N on O's site in amorphous InGaZnO4 of low density (4.75 g/cm³), at an O site originally bonded to Zn at 2.06 Å, In at 2.07 Å, In at 2.09 Å
functional: hybrid DFT (HSE06)
remark: a learned potential made the glass; not checked against measurements, and a related check on crystals missed; one site in one model
V_O filling energy per ½N2 (charge 0 vacant, -1 occupied, εF at the CBM, negative if energy is released): 1.27 eV
V_O filling energy per ½N2 (charge +2 vacant, -1 occupied, εF at the CBM, negative if energy is released): 0.02 eV